Calculated properties

* ScI3 (R-3): r2SCAN+rVV10 isochoric specific heat at 298 K 0.227 J/(g K)
* lanthanum yttrium scandium oxide (LaY3Sc4O12) (Pm): r²SCAN isochoric specific heat at 298 K 0.509 J/(g K)
* BaSb2O4 (C2/m): r2SCAN+rVV10 isochoric specific heat at 298 K 0.325 J/(g K)
* yttrium cobalt oxide (Y5Co2O12) (P1): r2SCAN+U isochoric specific heat at 298 K 0.481 J/(g K)
* lead chloride iodide (Pnma): r2SCAN+rVV10 isochoric specific heat at 298 K 0.198 J/(g K)
* TlSmSe2 (R-3m): r2SCAN+rVV10 isochoric specific heat at 298 K 0.190 J/(g K)
* lanthanum vanadate (P4/nbm): r²SCAN isochoric specific heat at 298 K 0.446 J/(g K)
* calcium bismuth oxide (CaBi4O9) (P2/c): r²SCAN isochoric specific heat at 298 K 0.283 J/(g K)
* Ruddlesden-Popper SrSm2Al2O7: r²SCAN isochoric specific heat at 298 K 0.409 J/(g K)
* cobalt platinum oxide (CoPt3O8) (R-3m): r2SCAN+rVV10 isochoric specific heat at 298 K 0.267 J/(g K)
* cadmium platinum oxide (CdPt3O6) (Cmmm): r²SCAN isochoric specific heat at 298 K 0.231 J/(g K)
* CuInTeS (Cc): r2SCAN+rVV10 isochoric specific heat at 298 K 0.278 J/(g K)
* Ba2Ca(BO3)2 (C2/m): r²SCAN isochoric specific heat at 298 K 0.444 J/(g K)
* strontium vanadate chlorapatite (Sr5V3O12Cl): r²SCAN isochoric specific heat at 298 K 0.500 J/(g K)
* LuAgSe2 (P212121): r²SCAN isochoric specific heat at 298 K 0.220 J/(g K)
* Ti3Ni4Bi2Sb2 (I-42m): r²SCAN isochoric specific heat at 298 K 0.245 J/(g K)
* thallium thulium selenide (TlTmSe2) (R-3m): r2SCAN+rVV10 isochoric specific heat at 298 K 0.183 J/(g K)
* YH2Br (P-3m1): r2SCAN+rVV10 isochoric specific heat at 298 K 0.346 J/(g K)
* UB2O6 (C2/c): r2SCAN+rVV10 isochoric specific heat at 298 K 0.389 J/(g K)
* Ca2GeB2O7 (P-42_1m): r²SCAN isochoric specific heat at 298 K 0.673 J/(g K)
* SrMnPF (P4/nmm): r²SCAN isochoric specific heat at 298 K 0.473 J/(g K)
* magnesium manganese oxide (Mg4MnO5) (C2/m): r2SCAN+U isochoric specific heat at 298 K 0.820 J/(g K)
* sodium zinc sulfide (Na6ZnS4) (P6_3mc): r²SCAN isochoric specific heat at 298 K 0.775 J/(g K)
* MgMn2O4 (I41/a): r2SCAN+U isochoric specific heat at 298 K 0.658 J/(g K)
* cuspidine (Ca4Si2O7F2): r²SCAN isochoric specific heat at 298 K 0.756 J/(g K)
* Rb2Zn(H2P2O7)2·2H2O (P-1): r²SCAN isochoric specific heat at 298 K 0.687 J/(g K)
* Gd3WO6(BO3) (P6_3): r²SCAN isochoric specific heat at 298 K 0.314 J/(g K)
* defect chalcopyrite mercury thiogallate: r²SCAN isochoric specific heat at 298 K 0.336 J/(g K)
* LiBeAs (P4/nmm): r²SCAN isochoric specific heat at 298 K 0.697 J/(g K)
* Ag2In2TeSe3 (C2): r2SCAN+rVV10 isochoric specific heat at 298 K 0.238 J/(g K)
* KBe2B3O7 (C2/c): r²SCAN isochoric specific heat at 298 K 0.883 J/(g K)
* barium copper iron fluoride (BaCuFeF7) (Cc): r2SCAN+U isochoric specific heat at 298 K 0.551 J/(g K)